With r2SCAN+rVV10, we obtain for initially bare amorphous HfO2, after adsorbing 2.5 HF per nm² (1.20 nm² cell) (remark: a rebuilt layer, which a real surface needn't reach; one patch of a glass that a learned potential made) a mean Bader charge of added F bonded to 2 Hf of -0.78 e and an average F–Hf distance for added F with 2 bonded Hf neighbours of 2.131 Å.